Simulation summary

Crystal & Case & Theory & Remark & Result \\
\hline
bare Ru(0001) & reaction SiH2(NEt2)2 → SiH(NEt2)2* + H* (SiH2(NEt2)2 = bis(diethylamino)silane) at a full inhibitor layer of butanethiol (bound by BuSH → C4H9S* + ½ H2; 5.7 per nm²), less one molecule per cell,, 1.57 nm² cell, gas at 10 Pa & transition-state theory on rev-vdW-DF2//r²SCAN+rVV10 & not checked against measurements; an unconfirmed saddle; assumes that the H is carried off; with estimated vibrations & log10(net TOF / s⁻¹) at 150 °C, without competing reactions -13.9; log10(net TOF / s⁻¹) at 250 °C, without competing reactions -12.0; log10(net TOF / s⁻¹) at 350 °C, without competing reactions -10.6 \\
bare TiN(100) slab & reaction [C6H6N]* + ZrCl4 → Cl* + [C6H6N]ZrCl3 at a full inhibitor layer of aniline (bound by aniline → C6H6N* + ½ H2; 4.5 per nm²), in-plane cell area 1.78 nm², pressure of the gas 10 Pa & transition-state theory on r²SCAN+rVV10 & not checked against measurements; from a constrained structure, not a true saddle; in the adsorbed product the ligand only bridges to the surface; the constraint may raise the top; with estimated vibrations & log10(net TOF / s⁻¹) at 150 °C, without competing reactions -13.4; log10(net TOF / s⁻¹) at 250 °C, without competing reactions -11.1; log10(net TOF / s⁻¹) at 350 °C, without competing reactions -9.5 \\
bare Cu(111) surface & reaction Ru(tmm)(CO)3 → Ru(tmm)(CO)2* + CO* (Ru(tmm)(CO)3 = tricarbonyl(trimethylenemethane)ruthenium) at a full inhibitor layer of pivalic acid (bound by tBuCOOH → C5H9O2* + ½ H2; 3.4 per nm²), in-plane cell area 1.48 nm², pressure of the gas 10 Pa & transition-state theory on optB88-vdW//r²SCAN+rVV10 & not checked against measurements; an unconfirmed saddle; the inhibitors move aside, over an unknown barrier; the product can fall back, so it assumes a further step that takes 1 s; with estimated vibrations & log10(net TOF / s⁻¹) at 150 °C, without competing reactions -28.6 \\
bare W(110) surface & reaction Mo(cht)(CO)3 → C10H7MoO3* + H* (by C-H scission; Mo(cht)(CO)3 = tricarbonyl(cycloheptatriene)molybdenum) at a full inhibitor layer of butanal (bound by butanal → C4H7O* + ½ H2; 4.0 per nm²), less one molecule per cell,, in-plane cell area 1.48 nm², pressure of the gas 10 Pa & transition-state theory on r²SCAN+rVV10 & not checked against measurements; assumes that the H is carried off; no path to this product was searched; the inhibitors move aside, over an unknown barrier; with estimated vibrations & log10(net TOF / s⁻¹) at 150 °C, without competing reactions -24.1; log10(net TOF / s⁻¹) at 250 °C, without competing reactions -17.0; log10(net TOF / s⁻¹) at 350 °C, without competing reactions -12.2 \\
amorphous HfO2 with 6.7 OH per nm² & reaction OctPO3H2* → OctPO3H2 at a full inhibitor layer of octylphosphonic acid (bound by OctPO3H2 + OH* → PC8H17O3* + H* + H2O; 5.0 per nm²), 1.19 nm² cell & transition-state theory on rev-vdW-DF2//r²SCAN+rVV10 & r2SCAN+rVV10 missed its lab check on layers' densities and losses; from a constrained structure, not a true saddle; one patch of a glass that a learned potential made; the loss may only thin the layer; with estimated vibrations & log10(net TOF / s⁻¹) at 150 °C, without competing reactions -0.4; log10(net TOF / s⁻¹) at 250 °C, without competing reactions 4.2; log10(net TOF / s⁻¹) at 350 °C, without competing reactions 7.2; log10(net TOF / s⁻¹) at 450 °C, without competing reactions 9.4 \\
methylated a-SiO₂ representing SiOCH, with surface densities of 2.8 nm⁻² for Si-CH₃ and 1.4 nm⁻² for OH & reaction [C4H10O3P]* + Ru(PhEt)(Et-chd) → [C4H10O3P]Ru(PhEt)* + Et-chd (Ru(PhEt)(Et-chd) = (1-ethyl-1,4-cyclohexadiene)(ethylbenzene)ruthenium) at a full inhibitor layer of butylphosphonic acid (bound by BuPO3H2 + OH* → PC4H10O3* + H2O; 0.7 per nm²), in-plane cell area 1.45 nm², pressure of the gas 10 Pa & transition-state theory on rev-vdW-DF2//r²SCAN+rVV10 & not checked against measurements; from a constrained structure, not a true saddle; one patch of a glass that a learned potential made; the constraint may raise the top; the products lie above the transition state; the slab may have a lower form; with estimated vibrations & log10(net TOF / s⁻¹) at 150 °C, without competing reactions -28.2; log10(net TOF / s⁻¹) at 250 °C, without competing reactions -23.2; log10(net TOF / s⁻¹) at 350 °C, without competing reactions -19.9 \\
β-Si₃N₄(0001) surface terminated with 6.0 Si-H and 6.0 NH groups per nm² & reaction Si-H* + Ru(EtCp)2 → Si-Ru(EtCp)* + EtCpH (Ru(EtCp)2 = bis(ethylcyclopentadienyl)ruthenium), in-plane cell area 1.50 nm², pressure of the gas 10 Pa & transition-state theory on ωB97M-V//r²SCAN+rVV10 & r2SCAN+rVV10 missed its lab check on sticking probabilities & log10(net TOF / s⁻¹) at 150 °C, without competing reactions -28.6; log10(net TOF / s⁻¹) at 250 °C, without competing reactions -23.3; log10(net TOF / s⁻¹) at 350 °C, without competing reactions -19.7; log10(net TOF / s⁻¹) at 450 °C, without competing reactions -17.1 \\
bare Mo(110) surface & reaction C3H7Si* → C3H7* + Si* at a full inhibitor layer of trichloro(propyl)silane (bound by Si(nPr)Cl3 → SiC3H7* + 3 Cl*; 2.0 per nm²), simulation cell cross-section 1.54 nm² & transition-state theory on r²SCAN+rVV10 & this method missed its lab check on layers' densities and losses; other bonds change too; the product can fall back, so it assumes a further step that takes 1 s; the products may lie far above their lowest places; with estimated vibrations & log10(net TOF / s⁻¹) at 150 °C, without competing reactions -17.2; log10(net TOF / s⁻¹) at 250 °C, without competing reactions -13.9; log10(net TOF / s⁻¹) at 350 °C, without competing reactions -11.7; log10(net TOF / s⁻¹) at 450 °C, without competing reactions -10.1 \\
bare Co(0001) & reaction [C5H7O2]* + CoCp(CO)2 → [C5H7O2]Co(C5H5)(CO)* + CO (CoCp(CO)2 = dicarbonyl(cyclopentadienyl)cobalt) at a full inhibitor layer of acetylacetone (enol) (bound by Hacac → C5H7O2* + ½ H2; 2.7 per nm²), less one molecule per cell,, 1.47 nm² cell, gas at 10 Pa & transition-state theory on rev-vdW-DF2//r²SCAN+rVV10 & not checked against measurements; from a constrained structure, not a true saddle; the product can fall back, so it assumes a further step that takes 1 s; with estimated vibrations & log10(net TOF / s⁻¹) at 150 °C, without competing reactions -11.1; log10(net TOF / s⁻¹) at 250 °C, without competing reactions -5.9; log10(net TOF / s⁻¹) at 350 °C, without competing reactions -2.3 \\
bare NiAl(110) slab & reaction MoO2Cl2 → MoO2Cl2* (between the inhibitors) at a full inhibitor layer of butanethiol (bound by BuSH → C4H9S* + ½ H2; 6.5 per nm²), less one molecule per cell,, in-plane cell area 0.92 nm², pressure of the gas 10 Pa & transition-state theory on rev-vdW-DF2//r²SCAN+rVV10 & not checked against measurements; from a constrained structure, not a true saddle; the adsorbed precursor is ionized, so this holds only at about one per cell; the reference layer relaxed to a lower form; the top may be a constrained point on the way into the layer; with estimated vibrations & log10(net TOF / s⁻¹) at 250 °C, without competing reactions -3.8; log10(net TOF / s⁻¹) at 400 °C, without competing reactions -3.1; log10(net TOF / s⁻¹) at 550 °C, without competing reactions -3.9 \\
disordered RuO₂ layer on Ru(0001), with 3.8 OH per nm² (a model of ruthenium's native oxide) & reaction [C4H11O3P]* + Ru(tmm)(CO)3 → [C4H11O3P]Ru(tmm)(CO)2* + CO (Ru(tmm)(CO)3 = tricarbonyl(trimethylenemethane)ruthenium) at a full inhibitor layer of butylphosphonic acid (bound by BuPO3H2 + OH* → PC4H10O3* + H2O; 3.8 per nm²), in-plane cell area 1.57 nm², pressure of the gas 10 Pa & transition-state theory on r²SCAN+rVV10 & not checked against measurements; one patch of a glass that a learned potential made; with estimated vibrations & log10(net TOF / s⁻¹) at 150 °C, without competing reactions -13.9; log10(net TOF / s⁻¹) at 250 °C, without competing reactions -11.4; log10(net TOF / s⁻¹) at 350 °C, without competing reactions -9.7 \\
amorphous MoO3 with 4.1 OH per nm² (a model of molybdenum's native oxide) & reaction [C5H5N]* + Ru(tmm)(CO)3 → [C5H5N]Ru(tmm)(CO)2* + CO (Ru(tmm)(CO)3 = tricarbonyl(trimethylenemethane)ruthenium) at a full inhibitor layer of pyridine (bound by pyridine → C5H4N* + H*; 2.0 per nm²), less one molecule per cell,, 1.46 nm² cell, gas at 10 Pa & transition-state theory on r²SCAN+rVV10 & not checked against measurements; a structure isn't fully relaxed; from a constrained structure, not a true saddle; one patch of a glass that a learned potential made; with estimated vibrations & log10(net TOF / s⁻¹) at 150 °C, without competing reactions -21.7; log10(net TOF / s⁻¹) at 250 °C, without competing reactions -17.7; log10(net TOF / s⁻¹) at 350 °C, without competing reactions -14.9 \\
wurtzite CoO(0001) with 5.7 bridging OH per nm² (a model of cobalt's native oxide) & reaction MoO2Cl2 → MoO2Cl* + Cl* at a full inhibitor layer of butylphosphonic acid (bound by BuPO3H2 → PC4H10O3* + H*; 2.8 per nm²), less one molecule per cell,, 1.40 nm² cell, gas at 10 Pa & transition-state theory on optB88-vdW//r²SCAN+rVV10 & not checked against measurements; the inhibitors move aside, over an unknown barrier; the product can fall back, so it assumes a further step that takes 1 s; this method nearly closes the oxide's gap; with estimated vibrations & log10(net TOF / s⁻¹) at 250 °C, without competing reactions 4.1; log10(net TOF / s⁻¹) at 400 °C, without competing reactions 3.6; log10(net TOF / s⁻¹) at 550 °C, without competing reactions 2.0 \\